Formula  Symmetry  Case  Method  Remark  Vacuum work function [eV]
Mg4Ga2N(110)  I4_1/amd, tetragonal  6.0 Å thick  LDA  -  3.62
CrTiZrN3(110)  I4mm, tetragonal  4.3 Å thick  r²SCAN  -  2.68
CoPt2  I4/mmm  (100) surface, 6.7 Å film  PBEsol  -  4.91
Ag2InSe2S(010)  Cc, monoclinic  12.5 Å thick  r2SCAN+D3(BJ)-ATM  -  5.92
ScZr4N5  -  (110) surface slab, t_film ≈ 10 Å, surface ∥ parent {210}_cubic  rev-vdW-DF2  -  2.68
La2Ni3Si2  -  (001) surface slab, roughly 12 angstroms thick, using the ordered phase's crystallographic axes, outermost nickel atoms replaced by platinum  optB88-vdW  -  4.44
Ag2CuAl2(0001)  R-3m, rhombohedral  10.7 Å thick  r²SCAN  doubtful  4.59
ScPd2Sn(10-10)  P6_3/mmc, hexagonal  7.7 Å thick  PBEsol  -  3.96
Cu4ZnAl  C2/m  (010) surface, 7.0 Å film  r2SCAN+D3(BJ)  -  4.43
AgCu9  C2/m  (100) surface, 8.1 Å film  PBEsol  -  4.43
Ti4CuGa5  P4/m  (101) surface, 13.1 Å film  r2SCAN+D3(BJ)-ATM  -  3.88
Ni2GaP  -  (010) film, about 8 Å thick (on the ordered crystal's own axes)  HISS+SOC  -  4.88
Sc2Ir3Zn(11-20)  P-3m1, trigonal  13.3 Å thick  BLYP  -  3.52
Rh2Pd(100)  I4/mmm, tetragonal  5.4 Å thick  r2SCAN+SOC  -  4.74
Zr2MoCu  -  (110) surface slab, thickness ~7 Å, Ni replacing the outermost Cu atoms  r²SCAN  -  4.16
Ti4Co5Cu(110)  P4/mmm, tetragonal  8.4 Å thick  r²SCAN  -  4.40